Calculated properties

Within GGA-PBEsol, N on the O site in infinite-layer CuCaO<sub>2</sub> (substitution level 1/16) is found to have a density of states within about 0.4 eV of the Fermi level of 0.321 states/eV per atom.
ordered Cd<sub>0.875</sub>Hg<sub>0.125</sub>S<sub>0.75</sub>Te<sub>0.25</sub> (P3m1) was studied in rev-vdW-DF2, where its calculated gap between filled and empty levels equals 0.000 eV.
Within r2SCAN meta-GGA, the (010) facet of InAuPd<sub>4</sub> (C2/m) (thickness t = 7.8 Å) (remark: doubtful) is found to have a density of states within about 0.2 eV of the Fermi level of 0.602 states/eV per atom.
Within PET-OMAD-S (machine-learned potential), ZrCaP (P4/nmm) (remark: without LO-TO splitting) is found to have a top optical phonon of 271 cm⁻¹.
Within HSE06 hybrid DFT, Ni substituting for Rh in a sheet of RhAlCl6 (1 in 4) is found to have an ionization potential of 7.9 eV.
Within r2SCAN meta-GGA, ordered Ba<sub>0.5</sub>Sr<sub>0.5</sub>Sn<sub>0.5</sub>Ge<sub>0.5</sub>N<sub>2</sub> (I-4) is found to have a calculated band gap of 2.2 eV.
Within vdW-DF-cx, the (110) surface of PtNiAl2 (Fm-3m) (10.5 Å film) (remark: doubtful: it includes the strain energy of another functional's geometry) is found to have a surface energy of 1.6 J/m².
Se on the Br site (4-fold site) in Li<sub>2</sub>CsBr<sub>3</sub> (P-4m2) (substitution level 1/24) was studied in GGA-PBEsol, where its net spin moment of the cell equals 1 μB and its largest spin moment on one atom equals 0.537 μB.